## CoPtNi in I4mm
PBEsol results
enthalpy of formation: 0.0 eV per atom

## Zn2Cd2Se3Te in P3m1, neutral zinc vacancy (next to 1 Se and 3 Te), 32-atom cell, from the pure elements
PBE results
remark: doubtful: it includes the strain energy of another functional's geometry
ΔEf: 2.0 eV